Computed values

## MgAl2GeO6 (P-1)
r2SCAN meta-GGA results
volumetric mass density: 4.54 g/cm^3
energy relative to the most stable decomposition products: 45 meV/atom
E_coh per atom: 5.77 eV atom⁻¹

## zirconium titanium selenide (Zr2TiSe6) (P-3m1)
r2SCAN+D4 results
volumetric mass density: 5.23 g/cm^3
energy relative to the most stable decomposition products: 20 meV/atom

## lutetium aluminum oxide (LuAlO3) (Imma), non-spin-polarized
r2SCAN meta-GGA results
ΔEf: -3.56 eV atom⁻¹

## MgOs2O6 (P42/mnm)
r2SCAN meta-GGA results
volumetric mass density: 8.55 g/cm^3
E_coh per atom: 5.47 eV atom⁻¹

## NaCa2CmSe4 (I4/mmm)
r2SCAN meta-GGA results
ΔEf: -2.09 eV atom⁻¹

## magnesium rhodium phosphide (Mg4Rh7P6) (Im-3m)
r2SCAN meta-GGA results
ΔEf: -0.84 eV atom⁻¹

## erbium platinum germanide (ErPt2Ge) (Pnma), non-spin-polarized
DFT (PBE) results
ΔEf: -1.02 eV atom⁻¹

## rubidium silver zirconium sulfide (Rb2Ag2ZrS4) (C222)
HSE06 hybrid DFT results
computed smallest direct gap: 3.42 eV

## LiCu3Ti2O6 (C2/m)
r2SCAN meta-GGA results
volumetric mass density: 4.88 g/cm^3
energy relative to the most stable decomposition products: -10 meV/atom
E_coh per atom: 5.47 eV atom⁻¹

## alpha-CsCl (Pm-3m)
a fit to the RPA's screening (on r2SCAN's bands) results
inverse screening length μ: 1.27 Å⁻¹

## sodium rhodium hydride (Na3RhH4) (Immm)
HSE06 hybrid DFT results
computed smallest direct gap: 0.28 eV

## Ca2TeCl2 (R-3m)
r2SCAN+rVV10 results
magnetization M: 0.00 μB/atom